LaScCo2GeSi in No. 44
functional: HSE06
remark: doubtful: the cell and its end members may not have kept one structure
ΔE_mix vs. P4mm La2Co2GeSi and P4mm Sc2Co2GeSi: 143.8 meV/atom